First-principles data

* adsorbate-free Co(0001), surface Co atom (bonded to 9 Co, and to Br of the adsorbate; 0.1 Å above the adsorbate-free surface's top heavy atom; one of 6 alike) beside reacted Br2 (split into 2 × Br (on Co)), 1.19 nm⁻² coverage: PBEsol ΔSCF on r²SCAN+rVV10 geometries (remark: its calibration, in a metal, may not carry over; other products may be lower; about the mean of a spin-split line) binding energy of the Co 2p3/2 photoemission line (zero at the Fermi level, calibrated using one measured line) 778.14 eV